First-principles data

r2SCAN+rVV10 gives monoclinic thallium bismuth scandium telluride Tl2BiScTe4 in P2/m a nearest neighbours (Sc–Te) of 2.97 Å, a nearest neighbours (Bi–Te) of 3.12 Å and a nearest neighbours (Tl–Te) of 3.34 Å.

r2SCAN+U gives orthorhombic strontium europium iron oxide Sr2EuFeO5 in Fmmm a nearest neighbours (Fe–O) of 1.85 Å, a nearest neighbours (Eu–O) of 2.29 Å and a nearest neighbours (Sr–O) of 2.38 Å.

r2SCAN gives YCo2Zn3 in Imma a nearest neighbours (Co–Co) of 2.45 Å, a nearest neighbours (Co–Zn) of 2.49 Å, a nearest neighbours (Zn–Zn) of 2.56 Å and a nearest neighbours (Y–Co) of 2.87 Å.

r2SCAN gives tetragonal La-Rh-Pd-Al compound LaRhPdAl2 in P4/nmm a nearest neighbours (Rh–Al) of 2.47 Å, a nearest neighbours (Pd–Al) of 2.55 Å and a nearest neighbours (La–Rh) of 3.25 Å.

r2SCAN+rVV10 predicts that monoclinic C5ClN5S3 in P21/c has a nearest neighbours (C–N) of 1.16 Å, a nearest neighbours (N–S) of 1.63 Å, a nearest neighbours (C–Cl) of 1.71 Å and a nearest neighbours (C–S) of 1.72 Å.

r2SCAN+rVV10 gives tetragonal lanthanum platinum telluride La2Pt2Te in I4/mmm a nearest neighbours (Pt–Pt) of 2.84 Å, a nearest neighbours (La–Pt) of 2.91 Å and a nearest neighbours (La–Te) of 3.46 Å.

r2SCAN gives Ba2ZnAlF9 in Pnma a nearest neighbours (Al–F) of 1.77 Å, a nearest neighbours (Zn–F) of 1.91 Å and a nearest neighbours (Ba–F) of 2.61 Å.

r2SCAN predicts that orthorhombic Sr-La-Pd compound SrLaPd10 in Pmmm has a nearest neighbours (Pd–Pd) of 2.67 Å, a nearest neighbours (La–Pd) of 3.05 Å and a nearest neighbours (Sr–Pd) of 3.13 Å.

r2SCAN gives Be2GeHo2O7 melilite a nearest neighbours (Be–O) of 1.56 Å, a nearest neighbours (Ge–O) of 1.74 Å and a nearest neighbours (Ho–O) of 2.24 Å.

r2SCAN predicts that monoclinic BiK3O8P2 in P21/m has a nearest neighbours (P–O) of 1.52 Å, a nearest neighbours (Bi–O) of 2.36 Å and a nearest neighbours (K–O) of 2.64 Å.

r2SCAN predicts that monoclinic lithium samarium dysprosium sulfide Li3Sm2DyS6 in C2/m has a nearest neighbours (Li–S) of 2.71 Å, a nearest neighbours (Dy–S) of 2.74 Å and a nearest neighbours (Sm–S) of 2.79 Å.

r2SCAN predicts that monoclinic potassium thallium ruthenium oxide K3Tl3RuO8 in C2/m has a nearest neighbours (Ru–O) of 1.99 Å, a nearest neighbours (Tl–O) of 2.18 Å and a nearest neighbours (K–O) of 2.69 Å.